First-principles data

[PBEsol ΔSCF on r²SCAN+rVV10 geometries] pristine Ir(111), Mo atom (in Cl4Mo; bonded to 4 Cl, and to 2 Ir of the surface) of the adsorbed product of the step MoCl5 → MoCl4* + Cl*, adsorbed at a surface density of 0.98 × 10¹⁴ per cm² (remark: not checked against measurements; the product may have lower forms; about the mean of a spin-split line; less sure for a transition metal in a compound): core-level Mo 3d5/2 binding-energy shift (relative to Mo bonded to 6 C in gaseous hexacarbonylmolybdenum, after adding the adsorbate-free surface's work function) = -0.45 eV
[RPBE ΔSCF on r²SCAN+rVV10 geometries] bare Cu(111), Mo atom (in Cl3Mo; bonded to 3 Cl, and to 4 Cu of the surface) of the adsorbed product of the step MoCl4* → MoCl3* + Cl* (earlier: MoCl5 dissociates at its bond to Cl), coverage 1.14 per nm² (remark: not checked against measurements; the product may have lower forms; about the mean of a spin-split line; less sure for a transition metal in a compound): core-level Mo 3d5/2 binding-energy shift (relative to Mo bonded to 6 C in gaseous hexacarbonylmolybdenum, after adding the adsorbate-free surface's work function) = -2.11 eV